Nb8CuNi3Ga12 in R-3m / PET-OMat-S (machine-learned potential) / single-crystal elastic constant C44 97.06 GPa / polycrystalline Poisson's ratio ν (Hill average) 0.245 / v_L (polycrystal) 5.790 km s⁻¹ / polycrystalline transverse sound velocity 3.364 km s⁻¹ / Debye characteristic temperature from elastic data 450.6 K
CsNa2As in Fm-3m / DFT (LDA) / single-crystal elastic constant C44 3.60 GPa / polycrystalline Poisson's ratio ν (Hill average) 0.359
TiV2CrN4 in R3m / PET-OMat-S (machine-learned potential) / single-crystal elastic constant C44 165.5 GPa / polycrystalline Poisson's ratio ν (Hill average) 0.297 / v_L (polycrystal) 8.462 km s⁻¹ / polycrystalline transverse sound velocity 4.544 km s⁻¹ / Debye characteristic temperature from elastic data 727.1 K
yttrium oxyiodide in R-3m / PET-OMAD-S+D3(BJ) (machine-learned potential) / single-crystal elastic constant C44 14.31 GPa / polycrystalline Poisson's ratio ν (Hill average) 0.286
Co3PtNi2 in P3m1 / EAM (force field) / single-crystal elastic constant C44 57.22 GPa / polycrystalline Poisson's ratio ν (Hill average) 0.344 / v_L (polycrystal) 4.733 km s⁻¹ / polycrystalline transverse sound velocity 2.309 km s⁻¹ / Debye characteristic temperature from elastic data 339.9 K
Cs3SO4H in P-43m / DFT-r2SCAN / single-crystal elastic constant C44 10.44 GPa / polycrystalline Poisson's ratio ν (Hill average) 0.279 / v_L (polycrystal) 3.085 km s⁻¹ / polycrystalline transverse sound velocity 1.707 km s⁻¹ / Debye characteristic temperature from elastic data 197.0 K
BaLa2Co in R-3m / PET-OMat-S (machine-learned potential) / single-crystal elastic constant C44 5.51 GPa / polycrystalline Poisson's ratio ν (Hill average) 0.310 / v_L (polycrystal) 2.305 km s⁻¹ / polycrystalline transverse sound velocity 1.210 km s⁻¹ / Debye characteristic temperature from elastic data 120.3 K
V4Ga2GeC in P-3m1 / SevenNet-l3i5 (machine-learned potential) / single-crystal elastic constant C44 48.70 GPa / polycrystalline Poisson's ratio ν (Hill average) 0.378 / v_L (polycrystal) 5.813 km s⁻¹ / polycrystalline transverse sound velocity 2.574 km s⁻¹ / Debye characteristic temperature from elastic data 364.4 K
Cr3Pt2Pd5 in P4/mmm / PET-OMat-S (machine-learned potential) / single-crystal elastic constant C44 102.3 GPa / polycrystalline Poisson's ratio ν (Hill average) 0.282 / v_L (polycrystal) 4.608 km s⁻¹ / polycrystalline transverse sound velocity 2.538 km s⁻¹ / Debye characteristic temperature from elastic data 347.6 K
MnAu4Mg3 in I4/mmm / MACE-MPA-0 (machine-learned potential) / single-crystal elastic constant C44 50.12 GPa / polycrystalline Poisson's ratio ν (Hill average) 0.350 / v_L (polycrystal) 3.371 km s⁻¹ / polycrystalline transverse sound velocity 1.619 km s⁻¹ / Debye characteristic temperature from elastic data 208.3 K
Cu2TlAlSe4 in I-42m / SevenNet-0 (machine-learned potential) / single-crystal elastic constant C44 21.17 GPa / polycrystalline Poisson's ratio ν (Hill average) 0.372 / v_L (polycrystal) 3.549 km s⁻¹ / polycrystalline transverse sound velocity 1.601 km s⁻¹ / Debye characteristic temperature from elastic data 184.9 K
Ti4TaC5 in I4/m / PET-OMAD-S (machine-learned potential) / single-crystal elastic constant C44 141.1 GPa / polycrystalline Poisson's ratio ν (Hill average) 0.230 / v_L (polycrystal) 8.255 km s⁻¹ / polycrystalline transverse sound velocity 4.886 km s⁻¹ / Debye characteristic temperature from elastic data 745.5 K
ordered Mo0.5W0.5Al5 in P312 / EAM (force field) / single-crystal elastic constant C44 14.43 GPa / polycrystalline Poisson's ratio ν (Hill average) 0.364 / v_L (polycrystal) 4.642 km s⁻¹ / polycrystalline transverse sound velocity 2.145 km s⁻¹ / Debye characteristic temperature from elastic data 279.8 K
FeCoSn in P3m1 / PET-OMat-S (machine-learned potential) / single-crystal elastic constant C44 49.03 GPa / polycrystalline Poisson's ratio ν (Hill average) 0.331 / v_L (polycrystal) 4.798 km s⁻¹ / polycrystalline transverse sound velocity 2.413 km s⁻¹ / Debye characteristic temperature from elastic data 333.3 K
Ta2MoCo9 in R3m / MACE-MPA-0 (machine-learned potential) / single-crystal elastic constant C44 94.06 GPa / polycrystalline Poisson's ratio ν (Hill average) 0.298 / v_L (polycrystal) 5.745 km s⁻¹ / polycrystalline transverse sound velocity 3.083 km s⁻¹ / Debye characteristic temperature from elastic data 448.1 K
Li3MgCd4 in P-4m2 / PET-OMAD-S (machine-learned potential) / single-crystal elastic constant C44 44.94 GPa / polycrystalline Poisson's ratio ν (Hill average) 0.299 / v_L (polycrystal) 3.620 km s⁻¹ / polycrystalline transverse sound velocity 1.938 km s⁻¹ / Debye characteristic temperature from elastic data 244.1 K